First-principles data

crystal	case	functional	remark	result
non-crystalline GeSe$_2$	reaction Se-Se + CH3OH → Se-OCH3 + H-Se of one molecule with one Se-Se bond, at one 2.36 Å bond picked for a low transition state, with the attacked Se bonded to 1 Ge and 1 Se, and the leaving Se to 1 Se and 1 Ge at an angle of 101° to the bond	r²SCAN+rVV10	a learned potential made the glass; a higher saddle may lie on the way	change in zero-point energy from the isolated gas molecule and empty glass to the transition state -0.10 eV
OH-terminated anatase TiO$_2$(001) with 4.7 terminal OH groups per nm²	reaction O-H* + TiBr4 → O-TiBr3* + HBr (first ligand exchange), slab model with a 1.28 nm² lateral cell	r²SCAN+rVV10	-	ZPE correction to the transition state energy, referenced to the separated reactants -0.11 eV; zero-point correction to ΔE$_{rxn}$, from the separated reactants to the separated products -0.12 eV
BPSG with an atomic ratio B:P:Si = 3:2:14 (modeled as Si$_{28}$B$_6$P$_4$O$_{75}$)	reaction P-O + CH3OH → P-OCH3 + H-O of one molecule with one P-O bond, P–O scission at a site chosen as representative, 1.59 Å bond, target P bound to 4 O, leaving-group O shared by 1 P and 1 Si with a bridging angle of 129°	r²SCAN+rVV10	the glass is a bond-switching model; other bonds change too; the highest of 3 saddles; the H passes by way of another atom; a higher saddle may lie on the way	change in zero-point energy from the isolated gas molecule and empty glass to the transition state 0.05 eV
non-crystalline HfAl$_2$O$_5$	reaction Hf-O + H2 → Hf-H + H-O of one molecule with one Hf-O bond, site: one bond selected for low TS energy, length: 2.09 Å, attacked Hf neighbours: 6 O, leaving O neighbours: 2 Al + 1 Hf, angles to the bond at O: 99°, 111°	r²SCAN+rVV10	a learned potential made the glass; other bonds change too; rough, as the saddle's unstable mode wasn't resolved; the attacked bond doesn't fully break	change in zero-point energy from the isolated gas molecule and empty glass to the transition state 0.22 eV
fluorinated (111) facet of bixbyite In$_2$O$_3$ carrying 3.4 F per square nanometre	ligand transfer F* + SiBr4 → Br* + SiFBr3, which hands Br to a top In atom (originally bonded to 3 O and 3 F), periodic surface cell, 1.78 nm² in area	r²SCAN+rVV10	-	ZPE correction to the transition-state energy (vs. separated reactants) 0.01 eV; change in zero-point energy from the separated reactants to the separated products 0.02 eV
non-crystalline GeSe	reaction Ge-Se + HCl → Ge-Cl + H-Se of one molecule with one Ge-Se bond, one reaction site chosen for its low-lying saddle point, scissile bond 2.41 Å, target Ge with a first shell of 1 Se and 3 Ge, leaving Se shared by 2 Ge at an angle of 113°	r²SCAN+rVV10	a learned potential made the glass; the attacked bond doesn't fully break	change in zero-point energy from the isolated gas molecule and empty glass to the transition state 0.00 eV; ZPE(products) − ZPE(free reactant molecule) − ZPE(empty glass) 0.04 eV